1. Mg1 Te2 Zn1 (No. 160): r²SCAN+rVV10 and r²SCAN strongest IR peak position 260 cm⁻¹, highest infrared intensity among the vibrational modes 316 km/mol, summed IR intensity ΣI_IR 812 km/mol, wavenumber of the highest-lying longitudinal polar phonon 296 cm⁻¹
2. Os1 P1 S1 (No. 14): r2SCAN E$_{form}$ -0.57 eV atom⁻¹
3. FeGe(BO3)2 (P-1), at 600 K: r²SCAN+U κ$_{lat}$ 7.5 W/(m·K), isotope-pure lattice thermal conductivity (LTC) 7.6 W/(m·K), phonon thermal conductivity κ$_{ph}$ in grains of size 100 nm 5.9 W/(m·K), lattice heat diffusivity 1.9 mm²/s, C$_V$ per unit volume 3.88 MJ/(m³ K), heat-capacity-weighted relative anharmonic linewidth (% of phonon frequency) 2.0
4. ordered BaTe$_{0.5}$S$_{0.5}$ (No. 166), at 600 kelvin: r²SCAN+rVV10 cubic anharmonic force as a percentage of the harmonic force at classical thermal displacements 28, Γ$_{4ph}$ as a percentage of Γ$_{total}$ for heat-carrying phonons 15, 100 × κ$_C$/(κ$_P$ + κ$_C$) 7
5. Er1 Rh2 Si2 (No. 139): r2SCAN intrinsic resistivity at 300 K 18.0 μΩ cm
6. Pd3P2S8 (P-3m1), at 600 K: r²SCAN+rVV10 lattice thermal conductivity along the a axis 1.4 W/(m·K), lattice thermal conductivity along the b axis 1.4 W/(m·K), κ$_L$ along c 1.1 W/(m·K)
7. F6 Mn1 Sn1 Zn1 (No. 163): r²SCAN+U and HSE06 high-frequency dielectric constant 2.68, ionic dielectric constant ε$_{ion}$ 27.8, refractive index (RI) 1.64, optical anisotropy Δn 0.004, optical reflectivity at photon energies below E$_g$ 0.058, electronic dipole polarizability 11.2 Å³ per formula unit
8. AgCuAl2O4 (P-6m2): r2SCAN 11 component of the elastic stiffness tensor in Voigt notation 319 GPa, 12 component of the elastic stiffness tensor in Voigt notation 86.7 GPa, 13 component of the elastic stiffness tensor in Voigt notation 78.0 GPa, 33 component of the elastic stiffness tensor in Voigt notation 549 GPa, 44 component of the elastic stiffness tensor in Voigt notation 24.0 GPa
9. In2 P4 Sn1 Zn1 (No. 121): HSE06 with spin–orbit coupling intrinsic σ/τ at 900 K 0.00065 ×10¹⁸ per Ω m s
10. Bi3 I7 Se1 (No. 156): r²SCAN+rVV10 minimum bismuth–selenium bond distance d$_{min}$ 2.84 Å, minimum bismuth–iodine bond distance d$_{min}$ 3.09 Å
11. barium tetragermanate (No. 150), at 300 kelvin: r2SCAN upper cut-off frequency enclosing 50% of the integrated spectral thermal conductivity κ(ω) 60 cm⁻¹, upper cut-off frequency enclosing 90% of the integrated spectral thermal conductivity κ(ω) 277 cm⁻¹
12. yttrium thiophosphate (No. 2): r²SCAN+rVV10 single-axis rms displacement u$_{rms}$ (Y, 298 K) 0.124 Å, single-axis rms displacement u$_{rms}$ (P, 298 K) 0.114 Å, single-axis rms displacement u$_{rms}$ (S, 298 K) 0.129 Å
13. Cu1 Na2 P1 (No. 63): r²SCAN with spin–orbit coupling (remark: The undoped crystal's own electrons and holes change the coefficient by 10 μV/K or more up to 10¹⁹ per cm³ at 900 K, and the second set's often at heavier doping and lower temperature too. Those values hang on the gap, and on giving electrons and holes the same relaxation time. r2SCAN usually makes a gap too narrow. HSE06 gives these bands a gap of 1.31 eV) thermopower S (undoped, a direction, 600 K) -186 μV K⁻¹, thermopower S (undoped, a direction, 900 K) -215 μV K⁻¹, b-axis Seebeck coefficient α$_b$ (undoped, T = 600 K) -284 μV K⁻¹, b-axis Seebeck coefficient α$_b$ (undoped, T = 900 K) -262 μV K⁻¹, Seebeck coefficient S$_c$ of the undoped material at 600 K -392 μV K⁻¹, Seebeck coefficient S$_c$ of the undoped material at 900 K -274 μV K⁻¹
14. perovskite-type cadmium metagermanate, at 600 kelvin: r2SCAN κ$_{lat}$ 3.7 W/(m·K), isotope-pure lattice thermal conductivity (LTC) 3.7 W/(m·K), phonon thermal conductivity κ$_{ph}$ in grains of size 100 nm 3.0 W/(m·K), lattice heat diffusivity 0.98 mm²/s, C$_V$ per unit volume 3.76 MJ/(m³ K), heat-capacity-weighted relative anharmonic linewidth (% of phonon frequency) 6.1
15. La6 O5 S8 Ti2 (No. 11): r2SCAN (remark: has imaginary modes; without LO-TO splitting) highest optical phonon frequency at Γ 719 cm⁻¹
16. Cs3V2Cl9 (P63/mmc), at 300 K: r²SCAN+U+rVV10 lattice thermal conductivity along the a axis 0.62 W/(m·K), lattice thermal conductivity along the b axis 0.62 W/(m·K), κ$_L$ along c 0.54 W/(m·K)
17. monticellite (CaMgSiO4) (Pnma), at 600 K: r2SCAN lattice thermal conductivity along the a axis within a single 100 nm grain 2.3 W/(m·K), single-grain lattice thermal conductivity κ$_l$ (b axis, 100 nm grain) 3.4 W/(m·K), phonon thermal conductivity in the c direction inside one 100 nm grain 3.5 W/(m·K)
18. Cs2ZnH4 (Pnma): r2SCAN static ε$_r$ 7.2
19. Ga1 Mo1 O6 W1 (No. 7): r²SCAN+U and HSE06 46 component of the elastic stiffness tensor in Voigt notation 2.5 GPa
20. CaPtSi (P213): r²SCAN with spin–orbit coupling (remark: The undoped crystal's own electrons and holes change the coefficient by 10 μV/K or more up to 10²¹ per cm³ at 300 K, up to 10²¹ at 600 K and up to 10²¹ at 900 K, and the second set's often at heavier doping and lower temperature too. Those values hang on the overlap, and on giving electrons and holes the same relaxation time. HSE06 gives these bands no gap) intrinsic thermopower at 300 K 8 μV K⁻¹, intrinsic thermopower at 600 K 16 μV K⁻¹, intrinsic thermopower at 900 K 23 μV K⁻¹
21. TiGeO4 (I-4m2), electrons: HSE06 with spin–orbit coupling absolute Seebeck coefficient S(T = 600 K) at doping level N = 1e+18 cm⁻³ -672 μV K⁻¹, absolute Seebeck coefficient S(T = 600 K) at doping level N = 1e+19 cm⁻³ -474 μV K⁻¹, absolute Seebeck coefficient S(T = 600 K) at doping level N = 1e+20 cm⁻³ -276 μV K⁻¹, absolute Seebeck coefficient S(T = 600 K) at doping level N = 1e+21 cm⁻³ -88 μV K⁻¹
22. Mg2 Mn1 Nb1 O6 (No. 1), at 600 kelvin: r²SCAN+U κ$_{lat}$ 3.9 W/(m·K), isotope-pure lattice thermal conductivity (LTC) 3.9 W/(m·K), phonon thermal conductivity κ$_{ph}$ in grains of size 100 nm 3.2 W/(m·K), lattice heat diffusivity 1.1 mm²/s, C$_V$ per unit volume 3.60 MJ/(m³ K), heat-capacity-weighted relative anharmonic linewidth (% of phonon frequency) 4.2
23. As4 Be2 Si1 Sn1 (No. 82), electrons: r²SCAN with spin–orbit coupling (remark: The undoped crystal's own electrons and holes change the coefficient by 10 μV/K or more up to 10¹⁸ per cm³ at 900 K, and the second set's often at heavier doping and lower temperature too. Those values hang on the gap, and on giving electrons and holes the same relaxation time. r2SCAN usually makes a gap too narrow. HSE06 gives these bands a gap of 1.20 eV) maximum power factor per unit relaxation time (PF/τ) at 300 K 7.3 ×10¹⁰ W/(m K² s), maximum power factor per unit relaxation time (PF/τ) at 600 K 30 ×10¹⁰ W/(m K² s), maximum power factor per unit relaxation time (PF/τ) at 900 K 61 ×10¹⁰ W/(m K² s)
24. ZnBeSe2 (Cm): r2SCAN 11 component of the elastic stiffness tensor in Voigt notation 130 GPa, 12 component of the elastic stiffness tensor in Voigt notation 37.3 GPa, 13 component of the elastic stiffness tensor in Voigt notation 48.4 GPa, 22 component of the elastic stiffness tensor in Voigt notation 125 GPa, 23 component of the elastic stiffness tensor in Voigt notation 46.5 GPa, 33 component of the elastic stiffness tensor in Voigt notation 124 GPa